| formula | space group | case | functional | remark | core-level P 2p binding-energy shift (relative to the perfect crystal) [eV] | initial-state part of the P 2p shift (relative to the perfect crystal) [eV] | final-state (screening) part of the P 2p shift (relative to the perfect crystal) [eV] |
|---|---|---|---|---|---|---|---|
| zinc-blende InP | F-43m, No. 216 | complex formed by a P antisite on the In site and Si incorporated on the In sublattice (P(In)–Si(In)), charge +1, atom: P with 3 P at 2.24 to 2.27 Å, part of the defect | r2SCAN ΔSCF | such values missed their lab check, which had only other elements; one k-point can split like atoms by about 0.3 eV | 1.91 | 1.66 | 0.25 |